Calculated properties

Calculations on Sc2GeAs in No. 166 with DFT-r2SCAN yield a Sc 3d electron count per atom (filled states) of 1.8, a DOS-weighted average of E − E_F over occupied Sc 3d states of -1.95 eV, a Ge 4s electron count per atom (filled states) of 1.5, a DOS-weighted average of E − E_F over occupied Ge 4s states of -8.03 eV, a Ge 4p electron count per atom (filled states) of 3.2 and a DOS-weighted average of E − E_F over occupied Ge 4p states of -1.69 eV.
With r2SCAN+rVV10, we obtain for UO2(OH)2 (uranyl dihydroxide) in No. 61 a H 1s electron count per atom (filled states) of 0.3 and a band center ε_1s − E_VBM of occupied H states of -5.22 eV.
Calculations on ZrPd3Rb2S6 in No. 69 with DFT-r2SCAN yield a Rb 4p electron count per atom (filled states) of 6.0, a band center ε_4p − E_VBM of occupied Rb states of -10.71 eV, a Pd 4d electron count per atom (filled states) of 8.9, a band center ε_4d − E_VBM of occupied Pd states of -2.56 eV, a Zr 4d electron count per atom (filled states) of 2.7 and a S 3p electron count per atom (filled states) of 4.7.
Calculations on In2ScFeO6 in No. 146 with r2SCAN+U yield an In 5p electron count per atom (filled states) of 0.7, a band center ε_5p − E_VBM of occupied In states of -3.11 eV, an O 2p electron count per atom (filled states) of 5.0 and a band center ε_2p − E_VBM of occupied O states of -2.14 eV.
Calculations on C18H24FeN14O6 in No. 148 with r2SCAN+rVV10 yield a Fe 3d electron count per atom (filled states) of 6.6, a band center ε_3d − E_VBM of occupied Fe states of -0.58 eV, a C 2p electron count per atom (filled states) of 2.7, a band center ε_2p − E_VBM of occupied C states of -6.46 eV, an O 2p electron count per atom (filled states) of 4.4 and a band center ε_2p − E_VBM of occupied O states of -5.12 eV.
Calculations on Cu2Co3Ho in No. 191 with DFT-r2SCAN yield a Ho 5d electron count per atom (filled states) of 2.4, a DOS-weighted average of E − E_F over occupied Ho 5d states of -2.84 eV, a Co 3d electron count per atom (filled states) of 7.8, a DOS-weighted average of E − E_F over occupied Co 3d states of -2.41 eV, a Cu 3d electron count per atom (filled states) of 9.7 and a DOS-weighted average of E − E_F over occupied Cu 3d states of -3.48 eV.
Calculations on AlZr5Sb2 in No. 140 with DFT-r2SCAN yield a Zr 4d electron count per atom (filled states) of 3.2, a DOS-weighted average of E − E_F over occupied Zr 4d states of -1.68 eV, an Al 3p electron count per atom (filled states) of 2.4, a DOS-weighted average of E − E_F over occupied Al 3p states of -2.32 eV, a Sb 5s electron count per atom (filled states) of 1.5 and a DOS-weighted average of E − E_F over occupied Sb 5s states of -10.24 eV.
With r2SCAN+rVV10, we obtain for PtTa2Te6 in No. 12 a Te 5p electron count per atom (filled states) of 4.2 and a DOS-weighted average of E − E_F over occupied Te 5p states of -2.96 eV.
Calculations on K2BaCd2O4 in C2/m with DFT-r2SCAN yield a K 3p electron count per atom (filled states) of 6.0, a band center ε_3p − E_VBM of occupied K states of -12.58 eV, a Ba 5p electron count per atom (filled states) of 5.9, a band center ε_5p − E_VBM of occupied Ba states of -10.58 eV, a Cd 4d electron count per atom (filled states) of 9.9 and a band center ε_4d − E_VBM of occupied Cd states of -6.92 eV.
Calculations on PdRbSe in No. 12 with r2SCAN+rVV10 yield a Rb 4p electron count per atom (filled states) of 6.0, a DOS-weighted average of E − E_F over occupied Rb 4p states of -11.74 eV, a Pd 4d electron count per atom (filled states) of 9.3, a DOS-weighted average of E − E_F over occupied Pd 4d states of -2.61 eV, a Se 4p electron count per atom (filled states) of 4.8 and a DOS-weighted average of E − E_F over occupied Se 4p states of -3.13 eV.
With DFT-r2SCAN, we obtain for Ti2Ge in I4/mcm a Ti 3d electron count per atom (filled states) of 2.9, a DOS-weighted average of E − E_F over occupied Ti 3d states of -1.24 eV, a Ge 4s electron count per atom (filled states) of 1.3, a DOS-weighted average of E − E_F over occupied Ge 4s states of -9.20 eV, a Ge 4p electron count per atom (filled states) of 3.2 and a DOS-weighted average of E − E_F over occupied Ge 4p states of -3.36 eV.
With r2SCAN+rVV10, we obtain for ZrTl2S3 in No. 11 a Tl 6s electron count per atom (filled states) of 1.8, a band center ε_6s − E_VBM of occupied Tl states of -4.58 eV, a Tl 6p electron count per atom (filled states) of 1.0, a Zr 4d electron count per atom (filled states) of 2.6, a S 3p electron count per atom (filled states) of 4.6 and a band center ε_3p − E_VBM of occupied S states of -2.73 eV.
Calculations on Ag4CaGe2 in No. 65 with DFT-r2SCAN yield an Ag 4d electron count per atom (filled states) of 9.8, a DOS-weighted average of E − E_F over occupied Ag 4d states of -4.94 eV, a Ge 4s electron count per atom (filled states) of 1.6, a DOS-weighted average of E − E_F over occupied Ge 4s states of -8.77 eV, a Ge 4p electron count per atom (filled states) of 3.4 and a DOS-weighted average of E − E_F over occupied Ge 4p states of -2.96 eV.
Calculations on C2H6N4S in P-1 with r2SCAN+rVV10 yield a S 3p electron count per atom (filled states) of 4.4 and a band center ε_3p − E_VBM of occupied S states of -1.67 eV.
With DFT-r2SCAN, we obtain for Gd2WO6 in P212121 a Gd 5d electron count per atom (filled states) of 1.1, a band center ε_5d − E_VBM of occupied Gd states of -2.65 eV, a Gd 4f electron count per atom (filled states) of 7.1, a band center ε_4f − E_VBM of occupied Gd states of -2.10 eV, a W 5d electron count per atom (filled states) of 3.0 and a band center ε_5d − E_VBM of occupied W states of -4.15 eV.
With r2SCAN+rVV10, we obtain for SnPd4Te5 in No. 12 a Pd 4d electron count per atom (filled states) of 9.2, a DOS-weighted average of E − E_F over occupied Pd 4d states of -3.40 eV, a Sn 5s electron count per atom (filled states) of 1.6, a DOS-weighted average of E − E_F over occupied Sn 5s states of -7.50 eV, a Sn 5p electron count per atom (filled states) of 2.3 and a DOS-weighted average of E − E_F over occupied Sn 5p states of -3.63 eV.
With DFT-r2SCAN, we obtain for InBi2S4 in No. 55 a Bi 6s electron count per atom (filled states) of 1.9, a DOS-weighted average of E − E_F over occupied Bi 6s states of -11.49 eV, a Bi 6p electron count per atom (filled states) of 2.3, an In 5s electron count per atom (filled states) of 1.0, a DOS-weighted average of E − E_F over occupied In 5s states of -7.36 eV and an In 5p electron count per atom (filled states) of 1.6.
With DFT-r2SCAN, we obtain for SnGa3Rh4Ca2 in No. 115 a Rh 4d electron count per atom (filled states) of 8.6, a DOS-weighted average of E − E_F over occupied Rh 4d states of -2.37 eV, a Ga 4s electron count per atom (filled states) of 1.3, a DOS-weighted average of E − E_F over occupied Ga 4s states of -6.74 eV, a Ga 4p electron count per atom (filled states) of 2.2 and a DOS-weighted average of E − E_F over occupied Ga 4p states of -2.94 eV.
With DFT-r2SCAN, we obtain for KEr(SO4)2 in P21/c an O 2p electron count per atom (filled states) of 4.9 and a band center ε_2p − E_VBM of occupied O states of -2.75 eV.
Calculations on WMg2Li3O6 in No. 12 with r2SCAN+U yield a W 5d electron count per atom (filled states) of 3.3, a band center ε_5d − E_VBM of occupied W states of -5.34 eV, an O 2p electron count per atom (filled states) of 5.2 and a band center ε_2p − E_VBM of occupied O states of -4.12 eV.
With r2SCAN+rVV10, we obtain for SnGe2As3 in C2/m a Sn 5s electron count per atom (filled states) of 1.3, a band center ε_5s − E_VBM of occupied Sn states of -8.04 eV, a Sn 5p electron count per atom (filled states) of 2.3, a Ge 4s electron count per atom (filled states) of 1.4, a band center ε_4s − E_VBM of occupied Ge states of -9.34 eV and a Ge 4p electron count per atom (filled states) of 2.5.
With DFT-r2SCAN, we obtain for AlSrSiN3 in No. 4 an Al 3p electron count per atom (filled states) of 0.9, a band center ε_3p − E_VBM of occupied Al states of -3.75 eV, a Si 3p electron count per atom (filled states) of 1.2, a band center ε_3p − E_VBM of occupied Si states of -4.62 eV, a N 2p electron count per atom (filled states) of 4.6 and a band center ε_2p − E_VBM of occupied N states of -2.89 eV.
Calculations on ZrMn2BC in Cmcm with DFT-r2SCAN yield a Zr 4d electron count per atom (filled states) of 2.9, a Mn 3d electron count per atom (filled states) of 5.7, a DOS-weighted average of E − E_F over occupied Mn 3d states of -2.94 eV, a B 2p electron count per atom (filled states) of 2.7, a DOS-weighted average of E − E_F over occupied B 2p states of -3.78 eV and a C 2p electron count per atom (filled states) of 3.3.
Calculations on C18H9BF10N2 in No. 2 with r2SCAN+rVV10 yield a C 2p electron count per atom (filled states) of 2.5, a band center ε_2p − E_VBM of occupied C states of -5.69 eV, a H 1s electron count per atom (filled states) of 0.6, a band center ε_1s − E_VBM of occupied H states of -5.79 eV, a B 2p electron count per atom (filled states) of 2.1 and a band center ε_2p − E_VBM of occupied B states of -3.60 eV.